First-principles data

PET-MAD-S 1.6+D3(BJ) (machine-learned potential) run on SrZrO3 (R3m) finished: softest optical mode frequency at q = 0 (negative if unstable) = 25.66 cm^-1
DFT (PBE) run on MoSeTe, 2D slab, +0.5% in-plane biaxial strain finished: softest optical mode frequency at q = 0 (negative if unstable) = 133.0 cm^-1